crystal; space group; system; functional; remark; result
Pt2NiCu5; P-4m2, No. 115; -; GGA-PBEsol; -; formation energy -0.10 eV/atom
ScFeSi; P4/nmm; (100) surface, 9.7 Å film; GGA-PBEsol; -; "mean NN distance 2.374 Å; slab thickness d between the centres of the outermost atoms 7.873 Å; shortest nearest-neighbor distance 2.244 Å"
TiMn2Sb; Fm-3m; Ge substituting for Sb, 1 in 8; r²SCAN; doubtful; "D(E) averaged from about 0.4 eV below to about 0.4 eV above EF 0.628 states/eV per atom; spin polarization P close to the Fermi level -30.97 %; M_tot per cell 36.34 μ_B; maximum spin magnetic moment on a single atom 2.904 μ_B"
half-Heusler ThRhSb; -; (110)-oriented surface, 7.0 Å thick film; r²SCAN; -; "mean NN distance 2.782 Å; slab thickness d between the centres of the outermost atoms 4.886 Å; shortest nearest-neighbor distance 2.673 Å"